Q: What does r2SCAN give for MnAs3 in Pnma?
A: The site moments (Mn) is 3.67 μB.